DFT results

## La<sub>5</sub>YCl<sub>6</sub> (space group Cm)
rVV10 results
density: 4.351 g/cm³
mean distance to the nearest neighbour: 2.862 Å
lattice constant a: 6.866 Å
lattice constant b: 11.89 Å
lattice constant c: 9.592 Å
β of the conventional cell: 103.8 °

## ordered Hg<sub>0.25</sub>Zn<sub>0.75</sub>Te (space group P3m1)
DFT (r2SCAN) results
density: 6.228 g/cm³
mean distance to the nearest neighbour: 2.672 Å
lattice constant a: 4.387 Å
lattice constant c: 14.51 Å
mean distance from the Te site to its 4 nearest neighbours: 2.700 Å

## Ba<sub>2</sub>SrAs<sub>2</sub>O<sub>8</sub> (space group R-3m)
DFT (r2SCAN) results
density: 5.346 g/cm³
mean distance to the nearest neighbour: 1.890 Å
lattice constant a: 5.726 Å
lattice constant c: 21.01 Å

## RhPt<sub>2</sub>Pd (space group P4/mmm)
DFT (r2SCAN) results
density: 16.82 g/cm³
mean distance to the nearest neighbour: 2.724 Å
lattice constant a: 2.762 Å
lattice constant c: 7.758 Å
mean distance from the Rh site to its 12 nearest neighbours: 2.728 Å

## Ga<sub>3</sub>AlSbP<sub>2</sub>N (space group Pmm2)
DFT (r2SCAN) results
density: 4.729 g/cm³
mean distance to the nearest neighbour: 2.204 Å
lattice constant a: 3.731 Å
lattice constant b: 7.736 Å
lattice constant c: 5.279 Å
mean distance from Sb to its 4 nearest neighbours: 2.589 Å

## monoclinic ReW<sub>2</sub>S<sub>5</sub>Te (space group Cm)
r2SCAN+D3(BJ) results
density: 8.033 g/cm³
mean distance to the nearest neighbour: 2.416 Å
lattice constant a: 17.00 Å
lattice constant b: 3.195 Å
lattice constant c: 6.639 Å
β of the conventional cell: 105.2 °

## SrAlGaTe<sub>4</sub> (space group I222)
DFT (r2SCAN) results
density: 4.892 g/cm³
mean distance to the nearest neighbour: 2.762 Å
lattice constant a: 6.725 Å
lattice constant b: 8.348 Å
lattice constant c: 8.401 Å
mean distance from Al to its 4 nearest neighbours: 2.634 Å

## AgLiCdO<sub>2</sub> (space group P3m1)
DFT (r2SCAN) results
density: 6.596 g/cm³
mean distance to the nearest neighbour: 2.162 Å
lattice constant a: 3.372 Å
lattice constant c: 6.628 Å
mean distance from the Ag site to its 9 nearest neighbours: 2.611 Å

## Ti3PtB4 (space group Pmmm)
DFT (r2SCAN) results
density: 7.727 g/cm³
mean distance to the nearest neighbour: 2.046 Å
lattice constant a: 3.022 Å
lattice constant b: 3.313 Å
lattice constant c: 8.198 Å
mean distance from the Ti site to its first shell of neighbours: 2.376 Å

## TaTiN<sub>2</sub> (space group P321)
DFT (r2SCAN) results
density: 9.767 g/cm³
mean distance to the nearest neighbour: 2.049 Å
lattice constant a: 5.137 Å
lattice constant c: 5.732 Å
mean distance from the Ti site to its first shell of neighbours: 2.110 Å

## CaNbSbO<sub>6</sub> (space group Cm)
DFT (r2SCAN) results
density: 4.678 g/cm³
mean distance to the nearest neighbour: 1.939 Å
lattice constant a: 10.05 Å
lattice constant b: 3.850 Å
lattice constant c: 7.235 Å
β of the conventional cell: 117.2 °

## Cd<sub>6</sub>S<sub>2</sub>Se<sub>3</sub>Te (space group P3m1)
DFT (r2SCAN) results
density: 5.327 g/cm³
mean distance to the nearest neighbour: 2.617 Å
lattice constant a: 4.328 Å
lattice constant c: 21.20 Å
mean distance from the Cd site to its 4 nearest neighbours: 2.653 Å

## HfNb2Rh6Zn3 (space group Immm)
DFT-PBEsol results
density: 11.19 g/cm³
mean distance to the nearest neighbour: 2.647 Å
lattice constant a: 4.386 Å
lattice constant b: 6.057 Å
lattice constant c: 13.16 Å
mean distance from Hf to its 8 nearest neighbours: 2.697 Å

## Co<sub>2</sub>ZnSn (space group Fm-3m), +0.8% equibiaxial strain in (110)
DFT (r2SCAN) results
density: 9.402 g/cm³
mean distance to the nearest neighbour: 2.574 Å
shortest distance from Co to its first shell of neighbours: 2.572 Å
longest distance from Co to its first shell of neighbours: 2.603 Å
strain normal to the (110) plane: -0.577 %

## MoCu<sub>3</sub> (space group Pmm2)
DFT (r2SCAN) results
density: 9.369 g/cm³
mean distance to the nearest neighbour: 2.496 Å
lattice constant a: 2.496 Å
lattice constant b: 4.264 Å
lattice constant c: 4.773 Å
mean distance from the Cu site to its 12 nearest neighbours: 2.620 Å

## Fe2CoGe (space group P4/mmm)
DFT-PBEsol results
density: 8.931 g/cm³
mean distance to the nearest neighbour: 2.460 Å
mean distance from Fe to its 12 nearest neighbours: 2.522 Å
mean distance from Co to its 12 nearest neighbours: 2.522 Å